Within HISS, RhW2 (space group Fd-3m, #227) (with the lattice vectors of Cr2Rh) is found to have an electronic DOS in a window of about ±0.2 eV centered on the Fermi energy of 0.385 states/eV per atom.